DFT results

tetragonal Fe1 Ga2 Mn1 Pd4 [P4/mmm, No. 123] was studied in r²SCAN + spin-orbit coupling, where its orbital contribution to the Mn magnetic moment with spins oriented along the c axis equals 0.014 μ_B, its orbital contribution to the Fe magnetic moment with spins oriented along the c axis equals 0.052 μ_B, its μ_orb of Mn (spins ∥ a) equals 0.014 μ_B and its μ_orb of Fe (spins ∥ a) equals 0.047 μ_B.